DFT results

Within optB88-vdW//rev-vdW-DF2, O-covered Ni2Al3(10-11) surface with Al termination (atomic O adlayer) (surface cell area 1.21 nm²) (remark: not checked against measurements; the surface itself rearranges; lies above a mixture of thinner and denser layers in rev-vdW-DF2; may be far too high, as forms that rebuild the surface were set aside) is found to have a ΔE_f per adsorbate at 14.1 nm^-2 vs. O2(g), mean of -4.53 eV.

Within RPBE//rev-vdW-DF2, an adlayer of atomic Si on Al/Cu-terminated η2-CuAl(001) (axes b < c < a) (1.23 nm² cell) (remark: not checked against measurements; lies above a mixture of thinner and denser layers in rev-vdW-DF2) is found to have a mean formation energy per adsorbate at 8.1 per nm², against SiH4(g) and H2(g) of 0.15 eV.

Within rev-vdW-DF2, a layer of adsorbed C2H5C5H4 on a Rh(100) slab (surface cell area 1.82 nm²) (remark: not checked against measurements; a forced packing, past saturation) is found to have a mean formation energy per adsorbate at 3.9 per nm², against CH4(g) and H2(g) of 5.48 eV.

an adlayer of atomic Si on Ir(100) (1.19 nm² cell) was studied in optB88-vdW//rev-vdW-DF2 (remark: at best metastable in rev-vdW-DF2), where its mean formation energy per adsorbate at 13.4 per nm², against SiH4(g) and H2(g) equals -1.16 eV.